First-principles data

| compound | symmetry | case | method | remark | result |
|---|---|---|---|---|---|
| monoclinic Ag2V3BiO8 (silver vanadium bismuth oxide) | No. 13 | - | DFT-r2SCAN | - | net magnetization 0.1 μ_B/atom |
| Pb4SSeTe2 | C2/m | +0.75% uniaxial strain along [100] | GFN1-xTB (tight binding) | - | strain energy 0.245 meV atom⁻¹; σ (uniaxial, tension positive) 0.373 GPa |
| tetragonal SrPdCdGa2 intermetallic | No. 129 | - | DFT-PBEsol | - | volume per atom 21 Å³/atom |
| trigonal BiAl3AsSb | No. 156 | - | DFT-r2SCAN | - | volume per atom 28 Å³/atom |
| CuPt-ordered AlGaAs2 | - | uniaxial strain ∥ [0001]: +1.5%, transverse dimensions constant | PET-OMat-S+D3(BJ) (machine-learned potential) | - | strain energy 2.173 meV atom⁻¹; σ (uniaxial, tension positive) 2.028 GPa |
| tetragonal potassium tetrafluoroaluminate (KAlF4) | No. 119 | - | PET-MAD-S 1.6 (machine-learned potential) | - | elastic stiffness coefficient c44 8.93 GPa; Poisson's ratio νH in the Hill approximation 0.317; polycrystalline longitudinal elastic wave velocity vl 4.010 km/s; transverse acoustic velocity vT in polycrystalline form 2.075 km/s; Debye temperature (elastic) 278.8 K |
| Ga2Al2AsSb3 | R3m | -1.5% uniaxial strain along [0001] | B3LYP | - | computed lowest direct band-gap energy E_dir 1.346 eV |
| MgCuO2 | P-6m2 | - | DFT-r2SCAN | - | cell parameter a 3.505 angstrom; lattice constant c 4.069 angstrom; mass per unit volume 4.597 g/cm³ |
| monoclinic Nb2Mo4IrPt intermetallic | No. 6 | - | PET-OMAD-S (machine-learned potential) | - | polycrystalline shear modulus in the Voigt-Reuss-Hill approximation 90.37 GPa; Hill-averaged Young's modulus 241.8 GPa; Poisson's ratio νH in the Hill approximation 0.338; polycrystalline longitudinal elastic wave velocity vl 5.399 km/s; transverse acoustic velocity vT in polycrystalline form 2.671 km/s; Debye temperature (elastic) 356.7 K |
| rhombohedral Pd3Cu3Sn2 intermetallic | No. 166 | 4 GPa | DFT-r2SCAN | - | average DOS within approximately ±0.2 eV of the Fermi level 0.279 states/eV per atom |
| trigonal MgCdSSe | No. 156 | uniaxial strain ε = +0.5% along [1-100] | DFT-PBE | - | cell parameter a 4.223 angstrom; lattice constant c 13.68 angstrom; mass per unit volume 3.908 g/cm³; ⟨dNN⟩ 2.535 angstrom; shortest Cd nearest-neighbour distance 2.570 angstrom; longest Cd–neighbour distance in the first coordination sphere 2.673 angstrom |
| trigonal GaAl2N3 (gallium aluminum nitride) | No. 156 | uniaxial strain ∥ [0001]: +3%, transverse dimensions constant | PBE+D3 | doubtful | hole effective mass (harmonic mean over directions) 0.551 m₀ |